| Formula | Space group | System | Theory | Remark | Result |
|---|---|---|---|---|---|
| Zr₃VMoC₅ | Cm | - | PET-OMat-S (machine-learned potential) | - | shear modulus (VRH average) 149.5 GPa; E_Hill 370.7 GPa; Poisson's ratio (Voigt–Reuss–Hill average) 0.240; longitudinal acoustic velocity (polycrystalline average) 7.982 km/s; transverse elastic wave velocity in the polycrystal 4.669 km/s; Debye characteristic temperature from elastic data 680.2 K |
| PbIn2O4 | Fd-3m | on the lattice of CaIn2O4 | DFT (r2SCAN) | - | shear modulus (VRH average) 20.21 GPa; E_Hill 58.35 GPa; C11 196.2 GPa; C12 161.8 GPa; C44 22.50 GPa |
| AuPO₂ | Pm | - | rev-vdW-DF2 | - | shear modulus (VRH average) 25.42 GPa; E_Hill 64.16 GPa; Poisson's ratio (Voigt–Reuss–Hill average) 0.262 |
| Mo3Pt2NiSi3 | P3m1 | - | PET-OMat-S (machine-learned potential) | - | shear modulus (VRH average) 13.95 GPa; E_Hill 40.72 GPa; C11 177.2 GPa; C12 167.3 GPa; C13 145.3 GPa; C33 232.4 GPa |
| Ga₂Al₂N₃P | Cm | - | PET-OMat-S (machine-learned potential) | - | shear modulus (VRH average) 75.53 GPa; E_Hill 190.0 GPa; Poisson's ratio (Voigt–Reuss–Hill average) 0.258; empirically estimated Vickers hardness 11.40 GPa; longitudinal acoustic velocity (polycrystalline average) 7.473 km/s; transverse elastic wave velocity in the polycrystal 4.268 km/s |
| CdZn₂Bi₂ | P-3m1 | - | PET-OMAD-S (machine-learned potential) | - | shear modulus (VRH average) 11.66 GPa; E_Hill 32.37 GPa; C11 63.66 GPa; C12 43.68 GPa; C13 38.69 GPa; C33 63.16 GPa |
| Mg3PN3 | P63/mmc | - | PET-OMat-S (machine-learned potential) | - | shear modulus (VRH average) 55.97 GPa; E_Hill 138.9 GPa; C11 139.9 GPa; C12 61.09 GPa; C13 57.85 GPa; C33 173.1 GPa |
| Zr3TaC2 | C2/m | - | MACE-MPA-0 (machine-learned potential) | - | shear modulus (VRH average) 43.71 GPa; E_Hill 116.7 GPa; highest Gamma-point phonon wavenumber of the calculated cell 564.6 cm-1; Poisson's ratio (Voigt–Reuss–Hill average) 0.335; longitudinal acoustic velocity (polycrystalline average) 4.648 km/s; transverse elastic wave velocity in the polycrystal 2.315 km/s |
| Ru₅Mo₃ | P4/mmm | with the lattice vectors of W₅Mo₃ | SevenNet-l3i5 (machine-learned potential) | - | shear modulus (VRH average) 37.72 GPa; E_Hill 105.1 GPa; C11 200.9 GPa; C12 158.7 GPa; C13 150.0 GPa; C33 174.5 GPa |
| Sc₂GaSb | Cmcm | - | MACE-MPA-0 (machine-learned potential) | - | shear modulus (VRH average) 37.72 GPa; E_Hill 93.89 GPa; Poisson's ratio (Voigt–Reuss–Hill average) 0.245; longitudinal acoustic velocity (polycrystalline average) 4.695 km/s; transverse elastic wave velocity in the polycrystal 2.729 km/s; Debye characteristic temperature from elastic data 316.7 K |
| LuZnF5 | C2/c | - | PET-OMat-S (machine-learned potential) | - | shear modulus (VRH average) 35.03 GPa; E_Hill 93.38 GPa; Poisson's ratio (Voigt–Reuss–Hill average) 0.333; longitudinal acoustic velocity (polycrystalline average) 5.039 km/s; transverse elastic wave velocity in the polycrystal 2.521 km/s; Debye characteristic temperature from elastic data 345.8 K |
| B4N3P | Amm2 | - | GFN1-xTB (tight binding) | - | shear modulus (VRH average) 231.9 GPa; E_Hill 548.2 GPa; Poisson's ratio (Voigt–Reuss–Hill average) 0.182; empirically estimated Vickers hardness 35.01 GPa; longitudinal acoustic velocity (polycrystalline average) 13.57 km/s; transverse elastic wave velocity in the polycrystal 8.461 km/s |
| Ga₂In₄As₃Sb₃ | P3m1 | - | DFT (r2SCAN) | - | shear modulus (VRH average) 27.16 GPa; E_Hill 69.05 GPa; C11 88.49 GPa; C12 30.43 GPa; C13 27.73 GPa; C33 105.2 GPa |
| Mg₃MnO₄ | Pmmm | - | MACE-MPA-0 (machine-learned potential) | - | shear modulus (VRH average) 87.39 GPa; E_Hill 216.6 GPa; Poisson's ratio (Voigt–Reuss–Hill average) 0.239; longitudinal acoustic velocity (polycrystalline average) 8.102 km/s; transverse elastic wave velocity in the polycrystal 4.745 km/s; Debye characteristic temperature from elastic data 720.9 K |
| Sr₂Rh₂Pt | Immm | - | PET-OMat-S (machine-learned potential) | - | shear modulus (VRH average) 29.63 GPa; E_Hill 78.98 GPa; Poisson's ratio (Voigt–Reuss–Hill average) 0.333; longitudinal acoustic velocity (polycrystalline average) 3.776 km/s; transverse elastic wave velocity in the polycrystal 1.890 km/s; Debye characteristic temperature from elastic data 221.7 K |
| copper hydride | Fm-3m | - | DFT (LDA) | doubtful: the k-mesh, or the interpolation on it, may be too coarse | shear modulus (VRH average) 38.12 GPa; E_Hill 106.5 GPa; C11 200.6 GPa; C12 159.7 GPa; C44 57.74 GPa |
| Sn₂BiTeSe₃ | C2 | - | SevenNet-0 (machine-learned potential) | - | shear modulus (VRH average) 7.08 GPa; E_Hill 18.29 GPa; Poisson's ratio (Voigt–Reuss–Hill average) 0.292; longitudinal acoustic velocity (polycrystalline average) 2.000 km/s; transverse elastic wave velocity in the polycrystal 1.085 km/s; Debye characteristic temperature from elastic data 113.5 K |
| HgScAu | P-62m | - | PET-OMat-S (machine-learned potential) | - | shear modulus (VRH average) 32.43 GPa; E_Hill 87.19 GPa; C11 151.0 GPa; C12 92.75 GPa; C13 71.45 GPa; C33 99.60 GPa |
| Y₂ScAlN₄ | C2/m | - | PET-OMat-S+D3(BJ) (machine-learned potential) | - | shear modulus (VRH average) 112.6 GPa; E_Hill 280.5 GPa; Poisson's ratio (Voigt–Reuss–Hill average) 0.246; longitudinal acoustic velocity (polycrystalline average) 7.979 km/s; transverse elastic wave velocity in the polycrystal 4.632 km/s; Debye characteristic temperature from elastic data 666.6 K |
| Ru₅Ir₂Ni | R-3m | - | MACE-MPA-0 (machine-learned potential) | - | shear modulus (VRH average) 75.84 GPa; E_Hill 210.6 GPa; C11 500.7 GPa; C12 292.5 GPa; C13 176.3 GPa; C33 552.5 GPa |
| CaAuZn2Ga | I4mm | - | PET-OMat-S (machine-learned potential) | - | shear modulus (VRH average) 15.20 GPa; E_Hill 42.27 GPa; C11 77.55 GPa; C12 48.97 GPa; C13 60.43 GPa; C33 91.87 GPa |
| Cd₅HgS₅Te | P3m1 | - | DFT (PBEsol) | - | shear modulus (VRH average) 15.44 GPa; E_Hill 42.46 GPa; C11 78.60 GPa; C12 49.08 GPa; C13 40.99 GPa; C33 89.10 GPa |
| HfW₃C₂N₂ | R-3m | - | PET-OMat-S (machine-learned potential) | - | shear modulus (VRH average) 84.86 GPa; E_Hill 233.5 GPa; C11 418.4 GPa; C12 294.5 GPa; C13 245.0 GPa; C33 419.2 GPa |
| Pd9NiCu2 | P4/mmm | - | PET-OMat-S (machine-learned potential) | - | shear modulus (VRH average) 48.27 GPa; E_Hill 131.8 GPa; C11 194.8 GPa; C12 149.3 GPa; C13 146.6 GPa; C33 196.5 GPa |
| Ir₂Cu₂Al₃ | I4mm | - | PET-OMat-S (machine-learned potential) | - | shear modulus (VRH average) 62.64 GPa; E_Hill 167.2 GPa; C11 197.2 GPa; C12 150.8 GPa; C13 148.3 GPa; C33 232.1 GPa |
| Zn₄SSe₃ | P3m1 | - | PET-OMat-S (machine-learned potential) | - | shear modulus (VRH average) 27.94 GPa; E_Hill 72.15 GPa; C11 96.37 GPa; C12 41.77 GPa; C13 32.17 GPa; C33 113.5 GPa |
| Mn₂CuAl₂Ga | I4/mmm | - | PET-OMat-S (machine-learned potential) | - | shear modulus (VRH average) 64.75 GPa; E_Hill 166.8 GPa; C11 207.7 GPa; C12 92.41 GPa; C13 107.3 GPa; C33 157.2 GPa |
| CuAu₅Ga₂Bi₂ | P3m1 | - | PET-OMat-S (machine-learned potential) | - | shear modulus (VRH average) 9.26 GPa; E_Hill 26.40 GPa; C11 89.99 GPa; C12 70.96 GPa; C13 38.26 GPa; C33 76.70 GPa |
| Cd₂SnS₃ | P-3m1 | - | MACE-MPA-0 (machine-learned potential) | - | shear modulus (VRH average) 24.77 GPa; E_Hill 66.19 GPa; C11 94.67 GPa; C12 50.03 GPa; C13 54.01 GPa; C33 101.1 GPa |
| HgPbSTe | R3m | - | SevenNet-0 (machine-learned potential) | - | shear modulus (VRH average) 5.63 GPa; E_Hill 15.81 GPa; C11 45.71 GPa; C12 25.75 GPa; C13 18.54 GPa; C33 35.27 GPa |
| BaLiSi | P6₃/mmc | - | MACE-MPA-0 (machine-learned potential) | - | shear modulus (VRH average) 16.30 GPa; E_Hill 41.53 GPa; C11 56.76 GPa; C12 20.07 GPa; C13 23.94 GPa; C33 33.56 GPa |
| C₂H₁₆Ga₉N | P2₁ | - | PET-OMat-S+D3(BJ) (machine-learned potential) | - | shear modulus (VRH average) 6.43 GPa; E_Hill 15.24 GPa; Poisson's ratio (Voigt–Reuss–Hill average) 0.185 |